BaSi4O9 in P-6c2 / derived from a search for surface states (r²SCAN) / share of the crystal's semilocal gap that the face keeps: 82 %
orthorhombic CaPbS₂ in #65 / derived from a search for surface states (r²SCAN+rVV10) (remark: may differ on a face or cut of like energy) / share of the crystal's semilocal gap that the face keeps: 98 %
orthorhombic BeCdTe₂ in #26 / derived from a search for surface states (r²SCAN+rVV10) (remark: may differ on a face or cut of like energy) / share of the crystal's semilocal gap that the face keeps: 100 %
Be7AlAsTe7 in Pmm2 / derived from a search for surface states (r²SCAN+rVV10) / share of the crystal's semilocal gap that the face keeps: 90 %
orthorhombic O₄SZn in #63 / derived from a search for surface states (r²SCAN) (remark: may differ on a face or cut of like energy) / share of the crystal's semilocal gap that the face keeps: 98 %
CuAlTe2 in I-42d / derived from a search for surface states (r²SCAN+rVV10) (remark: may differ on a face or cut of like energy) / share of the crystal's semilocal gap that the face keeps: 62 %
AgBe2AlTe4 in I-4 / derived from a search for surface states (r²SCAN+rVV10) / share of the crystal's semilocal gap that the face keeps: 79 %
Cu3Al3Si5P8Se4 in I-4 / derived from a search for surface states (r²SCAN) / share of the crystal's semilocal gap that the face keeps: 100 %
orthorhombic Al₂Te₄Zn in #31 / derived from a search for surface states (r²SCAN) / share of the crystal's semilocal gap that the face keeps: 100 %
CaBePH in P4/nmm / derived from a search for surface states (r²SCAN) / share of the crystal's semilocal gap that the face keeps: 93 %
orthorhombic BeN₂Si in #26 / derived from a search for surface states (r²SCAN) / share of the crystal's semilocal gap that the face keeps: 95 %